Computed values

## Ag2SnSr3 (Cmmm, orthorhombic)
DFT (r2SCAN) results
R at λ = 450 nm: 43 %
R at λ = 550 nm: 50 %
R at λ = 633 nm: 53 %
R at λ = 650 nm: 55 %

## AgPtRh (P4/nmm, tetragonal)
DFT (r2SCAN) results
R at λ = 450 nm: 66 %
R at λ = 550 nm: 75 %
R at λ = 633 nm: 74 %
R at λ = 650 nm: 75 %

## B12Np (Fm-3m, cubic)
DFT (r2SCAN) results
R at λ = 450 nm: 45 %
R at λ = 550 nm: 43 %
R at λ = 633 nm: 46 %
R at λ = 650 nm: 45 %

## B6FeY2 (Pbam, orthorhombic)
DFT (r2SCAN) results
R at λ = 450 nm: 45 %
R at λ = 550 nm: 46 %
R at λ = 633 nm: 48 %
R at λ = 650 nm: 48 %

## BaCuIrRh (R3m, rhombohedral)
DFT (r2SCAN) results
R at λ = 450 nm: 49 %
R at λ = 550 nm: 49 %
R at λ = 633 nm: 47 %
R at λ = 650 nm: 47 %

## Ag3Al (Imm2, orthorhombic)
DFT (r2SCAN) results
R at λ = 450 nm: 65 %
R at λ = 550 nm: 61 %
R at λ = 633 nm: 75 %
R at λ = 650 nm: 76 %

## Ca3P4Pd2Zn2 (P-3m1, trigonal)
DFT (r2SCAN) results
R at λ = 450 nm: 30 %
R at λ = 550 nm: 31 %
R at λ = 633 nm: 36 %
R at λ = 650 nm: 34 %

## Ag2Al4Ba3 (C2/m, monoclinic)
DFT (r2SCAN) results
R at λ = 450 nm: 50 %
R at λ = 550 nm: 45 %
R at λ = 633 nm: 48 %
R at λ = 650 nm: 48 %

## Pd3Te4 (C2/m)
DFT (r2SCAN) results
R at λ = 450 nm: 61 %
R at λ = 550 nm: 69 %
R at λ = 633 nm: 72 %
R at λ = 650 nm: 72 %

## AsGe (R-3m, rhombohedral)
r2SCAN+rVV10 results
R at λ = 450 nm: 44 %
R at λ = 550 nm: 39 %
R at λ = 633 nm: 40 %
R at λ = 650 nm: 40 %

## BaGa3Pd (Cmcm, orthorhombic)
DFT (r2SCAN) results
R at λ = 450 nm: 41 %
R at λ = 550 nm: 56 %
R at λ = 633 nm: 62 %
R at λ = 650 nm: 63 %

## Rh2Cm2O7 (Fd-3m)
DFT (r2SCAN) results
R at λ = 450 nm: 32 %
R at λ = 550 nm: 22 %
R at λ = 633 nm: 16 %
R at λ = 650 nm: 15 %

## BaP2RhTi (I-4m2, tetragonal)
DFT (r2SCAN) results
R at λ = 450 nm: 38 %
R at λ = 550 nm: 42 %
R at λ = 633 nm: 32 %
R at λ = 650 nm: 32 %

## C2GaPZr4 (P-6m2, hexagonal)
DFT (r2SCAN) results
R at λ = 450 nm: 43 %
R at λ = 550 nm: 44 %
R at λ = 633 nm: 44 %
R at λ = 650 nm: 45 %

## ZrBe13 (Fm-3c)
DFT (r2SCAN) results
R at λ = 450 nm: 48 %
R at λ = 550 nm: 48 %
R at λ = 633 nm: 45 %
R at λ = 650 nm: 44 %

## Sc2Pd6Pt (Fmmm)
DFT (r2SCAN) results
R at λ = 450 nm: 53 %
R at λ = 550 nm: 57 %
R at λ = 633 nm: 55 %
R at λ = 650 nm: 55 %